First-principles data

| Crystal | Space group | Case | Theory | Remark | Result | lab value |
|---|---|---|---|---|---|---|
| CaAgF4 | I41/a | (001) surface, 10.1 Å film | DFT-PBEsol | - | surface energy 0.34 J/m² | - |
| Hf-Ta-Mo-Nb compound Hf₂TaMoNb₂ | No. 74 | - | PET-OMat-S (machine-learned potential) | - | energy of formation 0.04 eV per atom | - |
| PbSbO2I | - | (110) film, about 11 Å thick (on the ordered crystal's own axes), with Cl for the outermost I | hybrid DFT (HSE06) | - | ionization potential 6.29 eV | - |
| Cr-Pt-Ni compound CrPt₂Ni | No. 123 | substitutional tungsten impurity at the chromium site (W_Cr), with 25% tungsten | optB86b-vdW | - | density of states within about 0.4 eV of the Fermi level 1.036 states/eV per atom; spin polarisation near the Fermi level 51.85 %; net spin moment of the cell 9.277 μB; largest spin moment on one atom 2.929 μB | - |
| UNi2In | Fm-3m | - | PBEsol+SOC | - | calculated band gap 0.00 eV | band gap = 0 eV (MnCu2Al type, a metal, no gap) |
| SnSeTe | C2/m | (110) surface, 3.8 Å film | hybrid DFT (HSE06) | doubtful: this k-mesh is coarse for a metal | ionization potential 6.29 eV | - |
| calcium scandium aluminum selenide Ca₂Sc₂AlSe₆ | No. 12 | - | hybrid DFT (HSE06) | - | energy of formation -1.76 eV per atom | - |
| La-Ag-Cu compound La₂AgCu | No. 31 | (100) facet, t_film = 9.4 Å | BLYP | - | work function 2.17 eV | - |
| Mg-Pd-Sn compound Mg₂Pd₃Sn | No. 164 | - | hybrid DFT (HSE06) | - | calculated band gap 0.00 eV | - |
| BaPbHgO₂Br₂ (010) | No. 8 | t_film = 4.1 Å | DFT (r2SCAN) | - | electron affinity 2.55 eV | - |
| Sn₄Ge₄AsO₁₅ | No. 44 | - | DFT-PBEsol | - | largest spin moment on one atom 0.410 μB | - |
| V9Te7Se | P1 | - | MACE-MPA-0 (machine-learned potential) | - | elastic Debye temperature 252.0 K | - |
| Mo-Rh compound MoRh₇ | No. 225 | - | HSE12 | - | density of states within about 0.4 eV of the Fermi level 0.644 states/eV per atom | - |
| ordered Hf₀.₅Ti₀.₅Se₁.₅Te₀.₅ | No. 6 | nanosheet, 2-layer | HISS | doubtful | ionization potential 5.29 eV | - |
| Hf-Ag compound HfAg | - | (001)-oriented film, ca. 13 Å thick | DFT-PBEsol | - | work function 4.28 eV | - |
| ordered Ba₀.₅Sr₀.₅PtGa | No. 164 | substitutional rubidium impurity at the barium site (Rb_Ba), 1 of 4 replaced | DFT (r2SCAN) | doubtful: the k-mesh, or the interpolation on it, may be too coarse | lattice constant a 4.322 Å; lattice constant c 9.491 Å; mean distance from the doped site to its 12 nearest neighbours 3.564 Å; change in volume per atom 1.479 % | - |
| BaAu2ZnIn | I-4m2 | (100) surface, 9.0 Å film | vdW-DF3-opt2 | - | calculated band gap 0.00 eV | - |
| Zr6RuTe2 | P-62m | - | DFT (r2SCAN) | - | volume 21.7 Å³ per atom | - |
| calcium iron carbide CaFeC | - | (100)-oriented film, film thickness ~12 Å, plane indexed on the ordered lattice, Y replacing the outermost Ca atoms | hybrid DFT (HSE06) | - | density of states within about 0.2 eV of the Fermi level 0.341 states/eV per atom | - |
| lanthanum tungsten nitride La₂WN₄ | No. 70 | (010) facet, t_film = 8.0 Å | HISS | - | calculated smallest direct gap 2.191 eV | - |
| Hf4C2AsTe | P-6m2 | (11-20) surface, 3.4 Å film | rev-vdW-DF2 | - | work function 4.38 eV | - |
| cesium palladium bromide CsPdBr₃ | No. 12 | - | hybrid DFT (HSE06) | - | calculated band gap 2.70 eV | - |
| scandium phosphide Sc₃P₂ | No. 62 | (010) facet, t_film = 5.6 Å | DFT-PBEsol | - | density of states within about 0.2 eV of the Fermi level 1.193 states/eV per atom | - |
| O1-NiO2 | P-3m1 | Br substituting for O, 16.7% Br | PBEsol0 | doubtful | calculated widest gap near the Fermi level 0.744 eV | - |
| Sc2GeSe | P4/mmm | - | TPSS | - | density of states within about 0.4 eV of the Fermi level 0.281 states/eV per atom | - |
| MgLa2NbO6 | R-3 | - | SevenNet-0 (machine-learned potential) | - | lowest optical phonon at the zone centre (negative if imaginary) -25.67 cm⁻¹ | - |
| Ag₂HgSnS₃Te | No. 8 | - | hybrid DFT (HSE06) | - | lattice constant a 8.501 Å; lattice constant b 8.254 Å; lattice constant c 7.420 Å | - |
| GaBP₂ | No. 156 | neutral phosphorus-on-gallium antisite (P_Ga) (site 1 of 2), 32-atom cell, chemical potentials of the pure elements | TM | doubtful: it includes the strain energy of another functional's geometry | defect formation energy 2.05 eV | - |
| Ba-Sc-Au compound BaScAu | No. 129 | - | DFT-PBEsol | - | volume 28.8 Å³ per atom | - |
| Rh-Sn compound Rh₃Sn | No. 194 | (101̄0) facet, t_film = 4.8 Å | DFT (LDA) | - | work function 4.91 eV | - |
| barium yttrium molybdenum oxide Ba₃Y₂MoO₉ | No. 164 | neutral yttrium-on-barium antisite (Y_Ba) (site 1 of 2), 30-atom cell, chemical potentials of the pure elements | DFT-PBEsol | - | defect formation energy 1.74 eV | - |
| Cs₂ThI₂Br₄ | No. 139 | - | DSH | - | calculated band gap 6.08 eV | - |